Calculated properties

Calculations on the (010) surface of Ga2AsN (space group Cm) (5.3 Å film) with DFT-PBEsol yield an E_vac − E_VBM of 5.37 eV. Calculations on the B2 N1 P1(11-20) surface (space group R3m, rhombohedral) (4.3 Å film) with DFT-PBEsol yield a surface energy γ of 1.12 J/m². With PBE+D3(BJ), we obtain for S1 Sb2 Se1 Te1 (space group R3m, rhombohedral) an average volume per atom of 26.9 Å3/atom. With SCAN, we obtain for N substituting for O (next to 1 Ge and 2 Sn) in ordered Sn0.5Ge0.5O2 (space group P2/c, monoclinic) (1 in 16) a cell spin magnetic moment of 1 μ_B and a maximum site-projected spin moment of 0.634 μ_B. Calculations on the Al2 Cu1 Mn1(110) surface (space group P4/mmm, tetragonal) (8.0 Å film) with DFT-PBEsol (remark: doubtful: it includes the strain energy of another functional's geometry) yield a surface energy γ of 1.78 J/m². With SevenNet-l3i5 (machine-learned potential), we obtain for Bi1 Hf1 Li1 O6 Ti1 (space group R3, rhombohedral) a bulk modulus K of 103 GPa. With WC, we obtain for the Be1 Ni1(110) surface (space group Pm-3m, cubic) (11.0 Å film) (remark: doubtful: it includes the strain energy of another functional's geometry) a surface energy γ of 2.55 J/m². Calculations on Hg substituting for Ga in Al1 Ga1 O3 (space group R3c, rhombohedral) (1 in 8) with PBE+D3 (remark: doubtful: a missing or small moment may come from starting with too little spin, or none) yield a cell spin magnetic moment of 0.000 μ_B and a maximum site-projected spin moment of 0.000 μ_B. Calculations on the C2 Si1 Ti1(11-20) surface (space group R3m, rhombohedral) (4.8 Å film) with DFT-PBE yield a CBM depth below vacuum of 4.06 eV. Calculations on a neutral Co vacancy in CoAl3 (space group P4/mmm) (32-atom cell, Co-rich) with WC (remark: doubtful: it includes the strain energy of another functional's geometry) yield a formation energy E_f of 1.43 eV. With rSCAN, we obtain for the (110) surface of CdO (space group F-43m) (7.2 Å film) a CBM depth below vacuum of 5.07 eV. Calculations on neutral interstitial S in S1 Si1 Zr1 (space group P4/nmm, tetragonal) (24-atom cell, from the pure elements) with DFT-PBE (remark: doubtful: it includes the strain energy of another functional's geometry) yield a formation energy E_f of 4.80 eV.